First-principles data

According to r2SCAN+rVV10, Cl5CuK2 in I4mm has a calculated band gap E_g of 0.53 eV.

At the r²SCAN level, the (061) CuGe4Hf2 surface in Cmcm shows a work function Φ of 4.58 eV.